DFT results

Task: estimate the r2SCAN+rVV10 result for bis(diethylamino)silane adsorbed on a full inhibitor layer of aniline (bound by aniline → C6H6N* + ½ H2; 2.0 per nm²), less one molecule per cell, on bare W(110) (1.48 nm² cell) (remark: not checked against measurements).
Answer: molecular adsorption energy (negative if bound) -4.09 eV